r2SCAN meta-GGA gives InAl4N2As3 (space group I-4m2) (on the lattice of GaAl4N2As3) a mean nearest-neighbour distance of 2.156 angstrom and an average In-site bond length (4 nearest neighbors) of 2.509 angstrom.

r²SCAN+rVV10 gives BaCdH2O2At2 (space group Cm, no. 8) (remark: doubtful: it includes the strain energy of another functional's geometry) a formation enthalpy of -1.53 eV/atom.

r2SCAN meta-GGA predicts that Mg2CdZnSe2S2 (space group C2, no. 5) has a mh* (harmonic average over directions) of 0.484 m_e, a highest zone-center phonon frequency of the computed cell of 342.4 cm⁻¹ and an enthalpy of mixing ΔH_mix from the I-42m end members Mg2CdZnSe4 and Mg2CdZnS4 of 3.851 meV/atom.

r²SCAN+rVV10 gives NaCd2ScSe3S (space group Cm, no. 8) a formation enthalpy of -1.18 eV/atom.

PBE0 predicts that Mg2ZnCdHf2O8 (space group Imm2, no. 44) (using the Mg2ZnCdPt2O8 cell parameters) has a wavenumber of the lowest-lying optical phonon at the Brillouin zone centre (negative if imaginary) of 72.96 cm⁻¹.

WC predicts that MgHfIrZn (space group F-43m, no. 216) has a theoretical Eg of 0.00 eV.

r2SCAN meta-GGA gives Co3CuAl2 (space group P4mm) (+3% biaxial strain in the (001) plane, other dimensions held) a net magnetization of 0.71 Bohr magnetons per atom.

DFT-LDA gives Y2ZrN3 (space group P-3m1, no. 164) (at a pressure of 8 GPa) a volume of 12.6 Å^3/atom.

r2SCAN meta-GGA gives Al7PAs5Sb (space group R3m, no. 160) (remark: doubtful: two programs disagree under PBEsol) a lattice parameter c of 69.44 angstrom.

DFT (PBEsol) predicts that Mo7Rh (space group P4/mmm, no. 123) has a wavenumber of the lowest-lying optical phonon at the Brillouin zone centre (negative if imaginary) of 83.65 cm⁻¹.

vdW-DF-cx predicts that HfZr5Rh4Cu2 (space group I4mm, no. 107) (remark: doubtful: it includes the strain energy of another functional's geometry) has an enthalpy of mixing ΔH_mix from the P4/mmm end members Hf3Rh2Cu and Zr3Rh2Cu of 2.859 meV/atom.

r2SCAN meta-GGA gives ordered ZnS0.6Te0.4 (space group C2, no. 5) (+3% [010] uniaxial strain) an E(ε) − E(0) of 3.479 meV/atom and a uniaxial normal stress (compression negative) of 1.681 GPa.

DFT (PBEsol) gives Nb5W3 (space group P4/mmm, no. 123) a C33 of 352.1 GPa, a C44 of 47.29 GPa, a ν_VRH of 0.370, a longitudinal acoustic velocity (polycrystalline average) of 4.992 km s⁻¹, a polycrystalline shear wave velocity of 2.264 km s⁻¹ and an elastic-constant Debye temperature TD of 297.2 K.

r²SCAN+D3(BJ) predicts that TiSnSe4 (space group P-3m1) has a volume of 24.2 Å^3/atom.

PET-MAD-S 1.6+D3(BJ) (machine-learned potential) predicts that AsSeCl (space group P3m1, no. 156) (ε_biax = +1.5% in the (0001) plane) has an E(ε) − E(0) of 3.133 meV/atom and an average in-plane stress (σxx + σyy)/2 (tensile > 0) of 1.360 GPa.

Experiment gives ZrO2 (fluorite, Fm-3m) at ambient pressure a thermal conductivity of 2.1 W/(m K). Experiment gives ZrO2 (phase not stated) at ambient pressure a thermal conductivity of 0.0195 W/(cm K) (ceramic, 298 K). DFT (PBEsol) gives rutile-type ZrO2 (at a pressure of 8 GPa) (remark: doubtful: two programs disagree under PBEsol) an isotropic average of the lattice thermal conductivity tensor at 300 K of 14.99 W/mK, a c-axis κ_lat at 300 K of 18.01 W/mK and an average lattice thermal conductivity of the isotopically pure crystal at 300 K of 15.14 W/mK.

DFT-LDA predicts that ordered PbSe0.5Te0.5 (space group R3m, no. 160) has a volume of 38.3 Å^3/atom.

r2SCAN meta-GGA predicts that AlIn3S2Se4 (space group P1, no. 1) has a volume of 28.1 Å^3/atom.

DFT (PBEsol) predicts that YScAu2Ga2 (space group P-3m1, no. 164) (using the YScCu2Ga2 cell parameters) has a density of electronic states g(E) within roughly 0.2 eV on either side of the Fermi level of 0.374 states/eV per atom, an intraband plasma frequency ωp (isotropic average) of 4.592 eV, an unscreened plasma energy in the basal plane of 4.620 eV, a c-axis unscreened plasma energy of 4.536 eV, a mean ρ0 × λ over crystal directions of 15.70 10⁻¹⁶ Ω m² and an ab-plane ρ × λ of 16.80 10⁻¹⁶ Ω m².

DFT (PBEsol) predicts that CsKLi2ZrSe4 (space group P2) has a wavenumber of the lowest-lying optical phonon at the Brillouin zone centre (negative if imaginary) of 23.40 cm⁻¹, an average electronic part of the relative permittivity of 4.244 and a direction-averaged n(0) of 2.060.

HSE06 hybrid DFT gives CdHg3S3Te (space group Pmn21) a theoretical smallest direct gap of 0.664 eV.

HSE06 hybrid DFT gives CaMg2Se3 (space group Immm) a theoretical Eg of 3.13 eV.

r²SCAN+D3(BJ) gives AsSI (space group C2/m) a mh* (harmonic average over directions) of 0.523 m_e.

MACE-MPA-0 (machine-learned potential) gives HfNb3Si2C6 (space group P3m1, no. 156) a C44 of 34.15 GPa, a ν_VRH of 0.365, a longitudinal acoustic velocity (polycrystalline average) of 5.639 km s⁻¹, a polycrystalline shear wave velocity of 2.603 km s⁻¹ and an elastic-constant Debye temperature TD of 366.8 K.